Al2AsGaN2 (space group Cm) was studied in r²SCAN, where its average distance from the As site to its 4 nearest neighbors equals 2.372 Å.